First-principles data

| Formula | System | Theory | Remark | Result |
|---|---|---|---|---|
| bond scission of adsorbed CH$_{3}$CH$_{2}$CH$_{2}$CH$_{2}$ that gives CH$_{3}$CH$_{2}$CH$_{2}$CH* and H* on iridium (100) | - | RPBE//rev-vdW-DF2 | - | activation barrier relative to the adsorbed reactant 0.12 eV |
| reaction Ru(chd)(CO)3* → Ru(CO)3* + chd* on Al-terminated RuAl(100) precovered with 22.3 Ru per nm² | 1.61 nm² cell, chd: 1,3-cyclohexadiene | RPBE//rev-vdW-DF2 | the surface itself rearranges; may include the slab's own magnetism; the layer rearranges into a higher form than its reference, and a lower one may exist; an adsorbate's ring lies on the surface, and has nearly left its metal; it may split as it lands; the barrier may be too high, as the path starts above the reactants' lowest state; the program warned about an electronic state; the search may have missed a lower arrangement of the layer | activation barrier relative to the adsorbed reactant 0.14 eV |
| the reaction Ti(N(CH3)2)Cl2* → Ti(N(CH3)2)Cl* + Cl* on Si/Ti-terminated C54-TiSi2(131) (axes a < b < c) | - | RPBE//rev-vdW-DF2 | - | activation barrier relative to the adsorbed reactant 0.79 eV |
| HCOOH* → HCO* + OH* on the Rh(211) surface with 1.7 (Cp) nm⁻² preadsorbed | 1.78 nm² of surface per periodic cell | r2SCAN+rVV10//rev-vdW-DF2 | the same calculation in rev-vdW-DF2 missed its lab check on clean surfaces' barriers; the search may have missed a lower arrangement of the layer; the slab's lower magnetic state isn't used | activation barrier relative to the adsorbed reactant 0.57 eV; reverse activation barrier from the separately adsorbed products 1.22 eV |
| the reaction CH3CH2CH2CH2* → CH3CH2CH2CH* + H* on Al/Cu-terminated θ-CuAl2(101) | - | optB88-vdW//rev-vdW-DF2 | the same calculation in rev-vdW-DF2 missed its lab check | activation barrier relative to the adsorbed reactant 1.36 eV |
| the reaction Ru(cod)(CO)3* → Ru(CO)3* + cod* on Ru(0001) precovered with 10.1 H per nm² | 1.59 nm² cell, cod: 1,5-cyclooctadiene | optB88-vdW//rev-vdW-DF2 | the same calculation in rev-vdW-DF2 missed its lab check on clean surfaces' barriers; a bond is so stretched that an adsorbate may be little more than its pieces; a ligand is bound by another atom than usual; the search may have missed a lower arrangement of the layer; only an estimate, as no saddle converged | activation barrier relative to the adsorbed reactant 2.53 eV |
| reaction Mo((CH3)3CN)2Cl2* → Mo((CH3)3CN)2Cl* + Cl* on Mo(110) precovered with 2.3 (CH3)3CN per nm² | 1.75 nm² of surface per periodic cell | optB88-vdW//rev-vdW-DF2 | the same calculation in rev-vdW-DF2 missed its lab check on clean surfaces' barriers; it may split as it lands; the saddle has no imaginary mode on a rigid slab | activation barrier relative to the adsorbed reactant 0.11 eV |
| CH$_{3}$CHCH$_{3}$* → CH$_{3}$CCH$_{3}$* + H*, Al/Cu-terminated η2-CuAl(001), axes b < c < a | - | r2SCAN+rVV10//rev-vdW-DF2 | the same calculation in rev-vdW-DF2 missed its lab check | activation barrier relative to the adsorbed reactant 1.64 eV |
| dissociation of adsorbed CHNH$_{2}$ into adsorbed CNH$_{2}$ and H on Mo/Si-terminated tetragonal MoSi$_{2}$(110) | - | rev-vdW-DF2 | this method missed its lab check | activation barrier relative to the adsorbed reactant 0.46 eV |
| reaction Ni(dmap)2* → Ni(dmap)* + dmap* on Ni/Si-terminated NiSi(111) precovered with 5.2 Cl per nm² | 1.54 nm² cell, dmap: 1-dimethylamino-2-propoxide | r2SCAN+rVV10//rev-vdW-DF2 | the same calculation in rev-vdW-DF2 missed its lab check on clean surfaces' barriers; the layer rearranges into a higher form than its reference, and a lower one may exist; the search may have missed a lower arrangement of the layer; a lower path may have been missed | activation barrier relative to the adsorbed reactant 0.49 eV; transition-state energy relative to the gas-phase reactant -2.43 eV |
| reaction Ni(iPr-amd)2* → Ni(iPr-amd)* + iPr-amd* on Al-terminated Ni2Al3(10-11) | iPr-amd: N,N'-diisopropylacetamidinate | optB88-vdW//rev-vdW-DF2 | the same calculation in rev-vdW-DF2 missed its lab check | activation barrier relative to the adsorbed reactant 0.56 eV; transition-state energy relative to the gas-phase reactant -4.84 eV |
| TaBr$_{5}$* → TaBr$_{4}$* + Br* on Al-terminated Al$_{3}$Ta(110) with 7.2 Br nm⁻² preadsorbed | 1.4 nm² of surface per periodic cell | r2SCAN+rVV10//rev-vdW-DF2 | the same calculation in rev-vdW-DF2 missed its lab check on clean surfaces' barriers; the surface itself rearranges; the layer has a lower arrangement that the search missed; the layer rearranges into a higher form than its reference, and a lower one may exist; may include a further rebuilding of the surface; only an estimate, as no saddle converged | activation barrier relative to the adsorbed reactant 0.98 eV |
| reaction Ni(tmeda)Cl2* → NiCl2* + tmeda* on Al/Ni-terminated NiAl(110) precovered with 21.9 Ni per nm² | 1.64 nm² cell, tmeda: tetramethylethylenediamine | r2SCAN+rVV10//rev-vdW-DF2 | the same calculation in rev-vdW-DF2 missed its lab check on clean surfaces' barriers; may include the slab's own magnetism; the program warned about an electronic state; an adsorbed state may be short-lived; the path may rise further; only an estimate, as no saddle converged; may be bound too weakly, as this method favours another spin; the top lies below the separated reactants or products | activation barrier relative to the adsorbed reactant -0.02 eV |
| CH$_{3}$C(CH$_{3}$)NH(a) → CH$_{3}$C(CH$_{2}$)NH(a) + H(a) on HfN(100)-Hf/N | - | RPBE//rev-vdW-DF2 | the barrier may be far too high, as the path may not begin at the reactant's lowest pose | activation barrier relative to the adsorbed reactant 0.87 eV; transition-state energy relative to the gas-phase reactant 0.01 eV |
| the reaction SiBrCl2* → SiBrCl* + Cl* on Sc/Si-terminated ScSi(010) (axes c < a < b) | - | RPBE//rev-vdW-DF2 | the barrier may be too low, as DFT didn't follow the whole path | activation barrier relative to the adsorbed reactant 0.09 eV |
| reaction HBr* → Br* + H* on Si-terminated NbSi$_{2}$(10$\bar{1}$2) precovered with 6.5 Br per nm² | 1.53 nm² of surface per periodic cell | r2SCAN+rVV10//rev-vdW-DF2 | the same calculation in rev-vdW-DF2 missed its lab check on clean surfaces' barriers; the surface itself rearranges | activation barrier relative to the adsorbed reactant 0.69 eV; reverse activation barrier from the separately adsorbed products 1.43 eV; transition-state energy relative to the gas-phase reactant 0.41 eV |